Calculated properties

Compound & Space group & System & Method & Electron work function [eV] \\
\hline
Sr$_2$Ga$_2$Ge & C2/m & (010) slab, film 6.3 angstroms in thickness & r2SCAN & 3.03 \\
MoRh$_3$Zn$_2$ & P4/mmm & (101) slab, film 5.4 angstroms in thickness & PBEsol & 4.29 \\
Sr$_6$Sb$_3$O$_2$ & - & (101) thin film, ~15 Å thick, indexed on the ordered crystal's axes & HSEsol & 3.22 \\
MoCoP & Pnma & (100) slab, film 8.6 angstroms in thickness & HSE06 & 4.97 \\
Au$_5$Ag$_4$Al & P4/mmm & (110) slab, film 8.3 angstroms in thickness & PBEsol & 4.73 \\
half-Heusler HfRuSb & - & (110) slab, film 13.2 angstroms in thickness & r2SCAN & 4.03 \\
Ti$_2$MoAl$_3$ & Cmmm & (100) slab, film 4.1 angstroms in thickness & HSE12 & 4.41 \\
Rh$_5$Cu & P4/mmm & (101) slab, film 10.4 angstroms in thickness & MS-PBEl & 4.54 \\